First-principles data

compound & space group & system & theory & remark & result \\
\hline
YMo6S8 & R-3 & - & SevenNet-l3i5 (machine-learned potential) & - & formation energy -0.93 eV per atom \\
hexagonal Pt2Bi3 & #194 & - & PET-OMat-S (machine-learned potential) & - & elastic constant C44 23.37 GPa; Poisson's ratio (Hill average) 0.396; longitudinal speed of sound in a polycrystal 2.958 km/s; transverse speed of sound in a polycrystal 1.227 km/s; elastic Debye temperature 140.3 K \\
trigonal PbSiCl6 & #149 & - & PBEsol+SOC & doubtful: it includes the strain energy of another functional's geometry & formation energy -1.09 eV per atom \\
rhombohedral Mg5Zn2O7 & #166 & +4.5% uniaxial strain along [11-20] & DFT (PBEsol) & - & lattice constant c 50.80 Å; density 4.457 g/cm³; mean distance to the nearest neighbour 2.076 Å; shortest distance from Mg to its first shell of neighbours 2.073 Å; longest distance from Mg to its first shell of neighbours 2.161 Å; mean transverse strain -0.926 % \\
trigonal InGaAl2P4 & #156 & P3m1 order with 30% unlike pairs & GFN1-xTB (tight binding) & - & energy relative to the P3m1 order with 40% unlike pairs 17.46 meV/atom \\
trigonal Zn6SSe3Te2 & #156 & - & DFT (PBE) & - & hole mass (harmonic mean over directions) 0.216 m_e; shear modulus (Hill average) 25.39 GPa; Young's modulus (Hill average) 65.55 GPa; elastic constant C11 90.90 GPa; elastic constant C12 34.48 GPa \\
TaW7 & P2/m & -0.75% uniaxial strain along [001] & DFT (LDA) & - & density of states within about 0.2 eV of the Fermi level 0.410 states/eV per atom \\
trigonal ordered Ge0.25Si0.75 & #164 & - & GFN1-xTB (tight binding) & - & volume 22.6 Å³ per atom \\
orthorhombic diindium trioxide (In2O3) & #62 & - & DFT (r2SCAN) & - & energy relative to the Pbcn structure 185.4 meV/atom \\
orthorhombic ordered PtGe0.5Si0.5 & #26 & - & PET-OMat-S (machine-learned potential) & - & volume 16.1 Å³ per atom \\
trigonal CdMg3S2Se2 & #156 & at 8 GPa & HSE06@PBE & - & calculated band gap 2.85 eV \\
TiIrBr6 & C2 & - & DFT (r2SCAN) & - & largest spin moment on one atom 0.871 μB \\